First-principles data

Crystal; Space group; Functional; Result
MgPd2Ga; Fm-3m; r2SCAN; "bandwidth of hyperbolic dispersion 0.00 eV; CIELAB chroma C*ab 29; lightness L* 80; colour coordinate a* 6; b* 28; lowest principal plasma energy 7.81 eV"
B2 AlSc; -; r2SCAN; "bandwidth of hyperbolic dispersion 0.00 eV; lightness L* 82; lowest principal plasma energy 3.66 eV"
D022 Al3Ti; -; r2SCAN; "bandwidth of hyperbolic dispersion 0.00 eV; CIELAB chroma C*ab 6; lightness L* 79; colour coordinate a* -5; b* 2; lowest principal plasma energy 4.14 eV"
Pb5Ca2Sb; P4/mmm, no. 123; r2SCAN; "bandwidth of hyperbolic dispersion 0.00 eV; CIELAB chroma C*ab 4; lightness L* 92; colour coordinate a* -1; b* 4; lowest principal plasma energy 4.68 eV"
Al3Ag2Ca; P6/mmm, no. 191; r2SCAN; "bandwidth of hyperbolic dispersion 0.00 eV; CIELAB chroma C*ab 3; lightness L* 81; colour coordinate a* 2; b* 2; lowest principal plasma energy 5.42 eV"
Sn3RhBa; I4mm, no. 107; r2SCAN; "bandwidth of hyperbolic dispersion 0.00 eV; CIELAB chroma C*ab 2; lightness L* 75; colour coordinate a* -1; b* -2; lowest principal plasma energy 3.46 eV"
Mo3Ac2Si4; P21/c, no. 14; r2SCAN; "bandwidth of hyperbolic dispersion 0.00 eV; CIELAB chroma C*ab 1; lightness L* 75; colour coordinate a* 1; b* -1; lowest principal plasma energy 1.34 eV"
Pt3Li5Sb4; P-43m, no. 215; r2SCAN; "bandwidth of hyperbolic dispersion 0.00 eV; CIELAB chroma C*ab 38; lightness L* 87; colour coordinate a* -5; b* 37; lowest principal plasma energy 3.99 eV"